{"compound": "BaRa₂Al₃Si₃H₃", "space_group": "R3, no. 146", "method": "PBEsol", "volume [Å³ per atom]": 21}
{"compound": "PrIrGe", "space_group": "Pnma", "method": "PET-OMat-S (machine-learned potential)", "volume [Å³ per atom]": 21}
{"compound": "CuIrS₂", "space_group": "R3̄m, no. 166", "method": "PBEsol", "volume [Å³ per atom]": 18}
{"compound": "Sc₂NiAs", "space_group": "Amm2, no. 38", "method": "MACE-MPA-0 (machine-learned potential)", "volume [Å³ per atom]": 18}